Calculated properties

PBEsol+D3 run on AlBr4 (space group P-1, No. 2), Li_i (q = 0), 30-atom simulation cell finished: M_tot per cell = 1 Bohr magnetons, largest local magnetic moment (spin contribution) = 0.316 Bohr magnetons
rVV10 run on CrRuFeGe (space group R3m, No. 160), V_Cr (q = 0), 32-atom simulation cell (remark: doubtful: the moment doesn't fit the electron count, so bands are partly filled on this k-mesh) finished: M_tot per cell = 1.748 Bohr magnetons, largest local magnetic moment (spin contribution) = 1.719 Bohr magnetons
GGA-PBEsol run on FeIr3 (space group P4/mmm), bismuth substitutional on iridium (site 2 of 2), 1 in 24 (remark: doubtful) finished: M_tot per cell = 0.383 Bohr magnetons
GGA-PBEsol run on Cu2Al2S3Se (space group C2, No. 5), Mn_Cu, substituted fraction x = 1/8 (remark: doubtful: the moment doesn't fit the electron count, so bands are partly filled on this k-mesh) finished: M_tot per cell = 4.111 Bohr magnetons, largest local magnetic moment (spin contribution) = 3.513 Bohr magnetons
r2SCANh run on FeAlO4 (space group I4_1md, No. 109), Fe_Al (q = 0), 36-atom simulation cell (remark: not the ground state) finished: M_tot per cell = 19 Bohr magnetons, largest local magnetic moment (spin contribution) = 2.487 Bohr magnetons
optPBE-vdW run on SrSiO3 (space group P-1), Y substituting for Sr (site 3 of 3), 1 in 6 (remark: doubtful: the moment doesn't fit the electron count, so bands are partly filled on this k-mesh) finished: M_tot per cell = 0.889 Bohr magnetons, largest local magnetic moment (spin contribution) = 0.300 Bohr magnetons
DFT-LDA run on NaLiTe (space group P-62m, No. 189), Bi_Te (next to 6 Li and 3 Na), substituted fraction x = 1/9 (remark: doubtful) finished: M_tot per cell = 0.375 Bohr magnetons, largest local magnetic moment (spin contribution) = 0.072 Bohr magnetons
revTPSS run on open-framework Si (Si24) (space group Cmcm), Se substituting for Si (site 1 of 3), 1 in 36 (remark: doubtful) finished: M_tot per cell = 0.261 Bohr magnetons, largest local magnetic moment (spin contribution) = 0.020 Bohr magnetons
PBEsol+SOC run on SrGa4O7 (space group C2/c, No. 15), Zn_Ga (site 1 of 2), substituted fraction x = 1/8 finished: M_tot per cell = 1 Bohr magnetons, largest local magnetic moment (spin contribution) = 0.343 Bohr magnetons, max. abs. orbital moment on a single atom = 0.008 Bohr magnetons
optB88-vdW run on MgSe (space group P4_2/mnm, No. 136), P_Se, substituted fraction x = 1/16 finished: M_tot per cell = 0.998 Bohr magnetons, largest local magnetic moment (spin contribution) = 0.299 Bohr magnetons
TM run on columbite TiO2, In_Ti, substituted fraction x = 1/16 (remark: doubtful: the moment doesn't fit the electron count, so bands are partly filled on this k-mesh) finished: M_tot per cell = 0.862 Bohr magnetons, largest local magnetic moment (spin contribution) = 0.064 Bohr magnetons
r²SCAN run on rock salt NdP, La_Nd, substituted fraction x = 1/16 finished: M_tot per cell = 45.02 Bohr magnetons, largest local magnetic moment (spin contribution) = 3.040 Bohr magnetons
GGA-PBEsol run on NpOS (space group P4/nmm, No. 129), P_S, substituted fraction x = 1/8 finished: M_tot per cell = 23 Bohr magnetons, largest local magnetic moment (spin contribution) = 2.642 Bohr magnetons
r2SCAN+rVV10 run on Sn5S4Se6 (space group P3m1, No. 156), Sb_Sn (site 4 of 5), substituted fraction x = 1/15 (remark: doubtful) finished: M_tot per cell = 0.000 Bohr magnetons, largest local magnetic moment (spin contribution) = 0.000 Bohr magnetons
HSE06+D3(BJ) run on As4Se3 (space group R-3m), Si substituting for As (3-fold site), 1 in 28 (remark: doubtful) finished: M_tot per cell = 0.000 Bohr magnetons, largest local magnetic moment (spin contribution) = 0.000 Bohr magnetons
DFT-LDA run on Ba3SSe2 (space group C2/c, No. 15), V_Se (q = 0) (site 1 of 2), 36-atom simulation cell (remark: doubtful: a missing or small moment may come from starting with too little spin, or none) finished: M_tot per cell = 0.000 Bohr magnetons, largest local magnetic moment (spin contribution) = 0.000 Bohr magnetons
BLYP run on Co5CuAl6 (space group Cmmm, No. 65), Mn_Co (site 3 of 3), doped with 10% manganese (remark: doubtful) finished: M_tot per cell = 0.047 Bohr magnetons
r²SCAN run on spinel ZnGa2O4, vanadium incorporated on the zinc sublattice, substituted fraction x = 1/4 (remark: doubtful: the moment doesn't fit the electron count, so bands are partly filled on this k-mesh) finished: M_tot per cell = 2.708 Bohr magnetons, largest local magnetic moment (spin contribution) = 2.049 Bohr magnetons
DFT-LDA run on In4GaP2As3 (space group P1), neutral P vacancy (next to 1 Ga and 3 In), 30-atom cell (remark: doubtful) finished: M_tot per cell = 0.001 Bohr magnetons, largest local magnetic moment (spin contribution) = 0.000 Bohr magnetons
r²SCAN run on moissanite-6H (SiC), Au_Si (site 3 of 3), substituted fraction x = 1/24 finished: M_tot per cell = 1 Bohr magnetons, largest local magnetic moment (spin contribution) = 0.185 Bohr magnetons
r2SCAN-L run on BaPb2Ti3O9 (space group Pm, No. 6), V_O (q = 0) (site 4 of 9), 30-atom simulation cell (remark: doubtful: the moment doesn't fit the electron count, so bands are partly filled on this k-mesh) finished: M_tot per cell = 0.657 Bohr magnetons, largest local magnetic moment (spin contribution) = 0.106 Bohr magnetons
r2SCAN-L run on rhombohedral GaF3, V_F (q = 0), 32-atom simulation cell finished: M_tot per cell = 1 Bohr magnetons, largest local magnetic moment (spin contribution) = 0.171 Bohr magnetons
r2SCAN+D3(BJ)-ATM run on β-GaSe, vanadium incorporated on the gallium sublattice, substituted fraction x = 1/16 finished: M_tot per cell = 2 Bohr magnetons, largest local magnetic moment (spin contribution) = 1.917 Bohr magnetons
GGA-PBEsol run on ZrGeO4 (space group I41/a), Mn substituting for Ge, 25% Mn finished: M_tot per cell = 3 Bohr magnetons, largest local magnetic moment (spin contribution) = 2.397 Bohr magnetons